compound  system  method  remark  CBM weight on Br [%]  minority-minus-majority spin splitting of the conduction band minimum (CBM) [eV]
2H-WSe2 (P63/mmc) with 6.25% of the Se atoms replaced by Br (2.0×10²¹ cm⁻³)  layered bulk, neutral dopants in a periodic supercell, undoped r2SCAN+rVV10 lattice parameters, without SOC  LAK on r²SCAN+rVV10 geometries  not checked against measurements  3.5  0.232